Calculated properties

Compound & System & Theory & Remark & Number of electrons the electrode gains from the defect, from Bader analysis & net atomic charge of H from Bader analysis [e] & Distance from the H atom to its nearest bonded neighbour, O [Å] \\
\hline
interstitial H in a stack with an a-HfO2 dielectric and Ru(0001) top and bottom electrodes & 4.2 Å from the electrode surface plane at interface 1, inside amorphous HfO2, 10.5×10¹³ cm⁻² & r²SCAN & one site in one model; another charge is nearly as low & 0.39 & 0.59 & 0.970 \\